HSE06 gives a near-interfacial silicon vacancy in a SiO₂/Si₀.₇₅Ge₀.₂₅ heterostructure ((110) orientation, Si₀.₇₅Ge₀.₂₅ strained in plane to match silicon) (Si₀.₇₅Ge₀.₂₅ side of interface 2, d = 2.6 Å, NN = 2 Ge + 2 Si) (remark: one site in one model; includes a wider rearrangement of the stack; this method missed its lab check) an effective correlation energy U for defect charge q = -1 of 0.33 eV.

HSE06 predicts that carbon substituted for silicon near the interface of SiO₂ with the (11-20) face of 4H-SiC (z = 2.1 Å into a-SiO₂ (z = 0 at interface 2), bonding neighbors: 4 O) (remark: one site in one model; includes a wider rearrangement of the stack; involves a charge that breaks a bond of the interface's own; this method missed its lab check) has an effective correlation energy U for defect charge q = 0 of 0.65 eV.

TASK gives Al on Hf's site near the interface of monoclinic HfO2(001) on amorphous SiO2 (0.6 Å into the monoclinic HfO2 from interface 2, at a site bonded to 7 O) (remark: one site in one model; involves a charge at which the stack's own anions bond to each other; the same calculation in HSE06 missed its lab check) an effective correlation energy U for defect charge q = 0 of 0.31 eV.

HISS gives In on Hf's site near the interface of amorphous HfO2 on amorphous In2O3 (2.2 Å into the amorphous HfO2 from interface 1, at a site bonded to 6 O) (remark: one site in one model; involves a charge at which the stack's own anions bond to each other; the same calculation in HSE06 missed its lab check) an effective correlation energy U for defect charge q = 0 of -1.03 eV.

TASK gives interstitial O near the interface of orthorhombic Hf0.5Zr0.5O2(100) on amorphous SiO2 (0.2 Å into the orthorhombic Hf0.5Zr0.5O2 from interface 1, bonded to 1 Hf + 2 Zr at charge +1, bonded to 1 Hf + 2 Zr at charge -2) (remark: one site in one model; the defect moves or rebonds away from this site; the same calculation in HSE06 missed its lab check) an effective correlation energy U for defect charge q = 0 of 0.44 eV and an effective correlation energy U for defect charge q = -1 of -1.41 eV.

TASK predicts that a single Ge vacancy in the near-interface region of HfO₂ on (001)-oriented Ge (interface 1: upper (001) face of Ge next to HfO₂, distance into Ge: 7.5 Å, site coordination: 4 Ge) (remark: one site in one model; not converged with the cell's size; the same calculation in HSE06 missed its lab check) has an effective correlation energy U for defect charge q = -2 of 0.31 eV.

DD-PBE0 gives interstitial oxygen in amorphous indium gallium zinc oxide (In:Ga:Zn = 1:3:6) (at a site where it relaxes in charge state 0 to a peroxide ion, with O–Zn bonds of 1.96 and 1.98 Å on one O and 2.01 and 2.07 Å on the other) (remark: a learned potential made the glass; not checked against measurements, and a related check on crystals missed; a single hole may be bound too weakly; one site in one model; includes a lasting rearrangement of the glass) an effective correlation energy U_eff of -0.85 eV.

r²SCAN predicts that a near-interface O_i at the Al₀.₂₅Ga₀.₇₅N(0001)/Al₂O₃ interface (0.9 Å into the amorphous Al2O3 from interface 1, the Ga face, (0001), of Al0.25Ga0.75N against Al2O3, bonded to 3 Al at charge +1, bonded to 3 Al at charge -2) (remark: one site in one model; the defect moves or rebonds away from this site; its depth differs with its charge; the same calculation in HSE06 missed its lab check) has an effective correlation energy U for defect charge q = 0 of 0.98 eV.

HSE06 gives an interstitial O defect in the near-interface region of an amorphous Al₂O₃/bixbyite In₂O₃(001) stack (0.0 Å into the amorphous Al2O3 from interface 2, bonded to 1 Al + 1 In + 1 O at charge +2, bonded to 4 In at charge -2) (remark: one site in one model; the defect moves or rebonds away from this site; its depth differs with its charge; this method missed its lab check) an effective correlation energy U for defect charge q = 0 of 2.04 eV and an effective correlation energy U for defect charge q = -1 of -0.94 eV.

r²SCAN gives a •N≡Si2Ga center near the Si₃N₄ interface with polar Al₀.₂₅Ga₀.₇₅N surfaces (1.3 Å into a-Si₃N₄ from interface 1, where Si₃N₄ meets the metal-polar (0001) face of Al₀.₂₅Ga₀.₇₅N) (remark: one site in one model; the carrier is trapped on other atoms nearby; involves a charge at which the stack's own anions bond to each other; the same calculation in HSE06 missed its lab check) an effective correlation energy U for defect charge q = 0 of 0.31 eV.

HISS gives Ga_Hf near the a-HfO₂/a-InGa₃Zn₂O₈ interface (z = 6.1 Å into a-HfO₂ (z = 0 at interface 1), bonding neighbors: 7 O) (remark: one site in one model; includes a wider rearrangement of the stack; involves a charge at which the stack's own anions bond to each other; the same calculation in HSE06 missed its lab check) an effective correlation energy U for defect charge q = +1 of 0.69 eV and an effective correlation energy U for defect charge q = 0 of -0.51 eV.

HISS predicts that S replacing O near the interface of amorphous HfO₂ on a single MoS₂ layer (z = 1.4 Å into a-HfO₂ (z = 0 at interface 2), bonding neighbors: 3 Hf) (remark: one site in one model; includes a wider rearrangement of the stack; not converged with the cell's size; an unsure charge correction; its depth differs with its charge; the same calculation in HSE06 missed its lab check) has an effective correlation energy U for defect charge q = +5 of -0.49 eV.

r²SCAN predicts that an In vacancy near the pseudomorphic In₀.₅Ga₀.₅As/InP(001) interface (2.2 Å into the In₀.₅Ga₀.₅As from interface 1, site bonded to 4 As) (remark: one site in one model; the defect moves or rebonds away from this site; not converged with the cell's size; the same calculation in HSE06 missed its lab check) has an effective correlation energy U for defect charge q = +1 of 1.05 eV.

TASK predicts that an O vacancy near the interface of orthorhombic Hf₀.₅Zr₀.₅O₂(100) on amorphous Al₂O₃ (z = 5.1 Å into a-Al₂O₃ (z = 0 at interface 1), bonding neighbors: 3 Al) (remark: one site in one model; a nearby site is lower; a lower state of another sort isn't counted; a lower structure may be missing; the same calculation in HSE06 missed its lab check) has an effective correlation energy U for defect charge q = +1 of -1.49 eV.

HSE06 predicts that the C interstitial near the Al₂O₃/4H-SiC(0001) interface (1.7 Å deep in a-Al₂O₃ on C-face 4H-SiC (000-1), interface 2, bonded to 1 Al and 2 O in charge state 0, to 2 Al and 1 O in charge state -4) (remark: one site in one model; includes a wider rearrangement of the stack; involves a charge that breaks a bond of the interface's own; the defect moves or rebonds away from this site; not converged with the cell's size; this method missed its lab check) has an effective correlation energy U for defect charge q = -3 of -1.17 eV.

HSE06 predicts that Ga_Hf near the a-HfO₂/a-InGaZnO₄ interface (z = 0.6 Å into a-HfO₂ (z = 0 at interface 2), bonding neighbors: 8 O) (remark: one site in one model; involves a charge at which the stack's own anions bond to each other; this method missed its lab check) has an effective correlation energy U for defect charge q = 0 of -0.26 eV.

TASK predicts that Te on Si's site near the interface of pseudomorphic Si0.75Ge0.25 on Si(001) (2.0 Å into the Si from interface 1, Si coordination 4) (remark: one site in one model; the same calculation in HSE06 missed its lab check) has an effective correlation energy U for defect charge q = +1 of 0.30 eV.

HSE06 predicts that oxygen vacancy near the a-La₂O₃/a-HfO₂ interface (z = 5.2 Å into a-HfO₂ (z = 0 at interface 2), bonding neighbors: 3 Hf) (remark: one site in one model; includes a wider rearrangement of the stack; not converged with the cell's size; a lower structure may be missing; this method missed its lab check) has an effective correlation energy U for defect charge q = +1 of -0.44 eV.

r²SCAN predicts that a Ga vacancy near the interface of Al2O3 on In0.5Ga0.5As(110) (9.1 Å into the In0.5Ga0.5As from interface 2, the lower (110) face of In0.5Ga0.5As against Al2O3, at a site bonded to 4 As) (remark: one site in one model; the same calculation in HSE06 missed its lab check) has an effective correlation energy U for defect charge q = -2 of 0.31 eV.

r²SCAN predicts that a single Si vacancy in the near-interface region of Al₂O₃ on (001)-oriented Si (4.6 Å into the Si from interface 2, the lower (001) face of Si against Al2O3, at a site bonded to 4 Si) (remark: one site in one model; a nearby site is lower; a lower state of another sort isn't counted; the same calculation in HSE06 missed its lab check) has an effective correlation energy U for defect charge q = 0 of 0.63 eV.

TASK predicts that a Ga vacancy near the Al₂O₃/Ga-terminated GaAs(001) interface (0.8 Å into the GaAs from interface 1, the upper cation-terminated (001) face of GaAs against Al₂O₃, site bonded to 2 As + 2 O) (remark: one site in one model; the same calculation in HSE06 missed its lab check) has an effective correlation energy U for defect charge q = -1 of 1.34 eV and an effective correlation energy U for defect charge q = -2 of 0.08 eV.

HISS gives interstitial O near the interface of amorphous Al2O3 on amorphous In3GaZn2O8 (0.3 Å into the amorphous Al2O3 from interface 1, bonded to 3 Al at charge 0, bonded to 3 Al + 1 In at charge -2) (remark: one site in one model; the defect moves or rebonds away from this site; its depth differs with its charge; the same calculation in HSE06 missed its lab check) an effective correlation energy U for defect charge q = -1 of -0.90 eV.

r²SCAN predicts that a Ge vacancy (V_Ge) near the interface of a coherent Si₀.₅Ge₀.₅ film on Si(001) (Si₀.₅Ge₀.₅ side of interface 1, d = 7.7 Å, NN = 3 Ge + 1 Si) (remark: one site in one model; a nearby site is lower; a lower state of another sort isn't counted; the defect moves or rebonds away from this site; the same calculation in HSE06 missed its lab check) has an effective correlation energy U for defect charge q = -1 of 0.09 eV.

r²SCAN gives an Al vacancy near the pseudomorphic Al₀.₂₅Ga₀.₇₅N/GaN(0001) interface (GaN (000-1) N-face against Al₀.₂₅Ga₀.₇₅N, interface 2, 3.5 Å into Al₀.₂₅Ga₀.₇₅N, site bonded to 4 N) (remark: one site in one model; the same calculation in HSE06 missed its lab check) an effective correlation energy U for defect charge q = -1 of 0.39 eV and an effective correlation energy U for defect charge q = -2 of 0.38 eV.